DFT results

| Compound | Case | Theory | Remark | Result |
|---|---|---|---|---|
| Q³ α-cristobalite SiO2(101) surface (4.9 SiOH nm⁻²) | band of the C-C stretch of CH3 bonded to C (mixed with the rock of CH3 bonded to C; antisymmetric N-C stretch of CH2 bonded to C and N; the 3rd highest in wavenumber of 3 such; one mode per cell) at the reacting site after the step O-H* + SiMe3(NEt2) → O-SiMe2(NEt2)* + CH4, computational cell 1.6 nm² in area | PBEsol | the product may have lower forms | mean internuclear distance r of the bonds taking part in the stretch 1.519 angstrom |
| amorphous InGaZnO4 surface with 6.9 OH groups per nm² | band of the symmetric C-H stretch of CH3 bonded to Ga (2 modes per cell) at the reacting site before the step O-GaMe2* + H2O → O-GaMe(OH)* + CH4 (earlier: GaMe3 binds at O-H and loses Me as CH4), computational cell 1.2 nm² in area | r2SCAN+rVV10 | one small patch, and a learned potential made the glass | mean internuclear distance r of the bonds taking part in the stretch 1.094 angstrom; longitudinal Cartesian force constant between the bonded atoms 30.2 eV/Å² |
| adsorbate-free Ru(0001) | band of the Ru-O stretch of O bonded to Mo and Ru (the lower in wavenumber of 2 such; one mode per cell) at the reacting site before the step MoO2Cl* → MoO2* + Cl* (earlier: MoO2Cl2 dissociates at its bond to Cl), computational cell 1.0 nm² in area | PBEsol | - | mean internuclear distance r of the bonds taking part in the stretch 2.058 angstrom |
| clean, 2×1-reconstructed (001) face of silicon | band of the symmetric Si-C stretch of CH bonded to three Si (mixed with the Si-P stretch of PH2 bonded to Si; one mode per cell) at the reacting site after the step PH3(g) → PH2* + H* (at the two atoms of one dimer (bare Si and bare C)), computational cell 2.4 nm² in area | rev-vdW-DF2 | the product may have lower forms | mean internuclear distance r of the bonds taking part in the stretch 1.966 angstrom |
| (0001)-oriented β-Si3N4 with 6.0 NH2 and 6.0 NH surface species per nm² | band of the symmetric N-H stretch of weakly hydrogen-bonded NH2 bonded to Hf and Si (the lower in wavenumber of 2 such; one mode per cell) at the reacting site after the step N-HfCl2(NH2)* + NH3 → N-HfCl(NH2)2* + HCl (earlier: HfCl4 binds at N-H and loses Cl as HCl, then NH3 replaces the grafted group's Cl with NH2, releasing HCl), computational cell 1.5 nm² in area | rev-vdW-DF2 | the product may have lower forms | mean internuclear distance r of the bonds taking part in the stretch 1.031 angstrom |